Computed values

[SevenNet-0 (machine-learned potential)] SnSiO4 (space group P2): GH = 15.69 GPa, Hill Young's modulus EH = 38.11 GPa
[r2SCAN+D3(BJ)] rock-salt cadmium oxide (001) surface, 9.4 Å thin film: EA = 4.71 eV